bare Cu(111) surface, reaction SiH2(NEt2)2 → C8H21N2Si* + H* (by C-H scission; SiH2(NEt2)2 = bis(diethylamino)silane), slab cell with a surface area of 1.48 nm² by r2SCAN+rVV10 => Bader charge of the reacting Cu atom at the transition state 0.08 e, Bader charge of the reacting C atom at the transition state 0.55 e, Bader charge of the reacting H atom at the transition state -0.24 e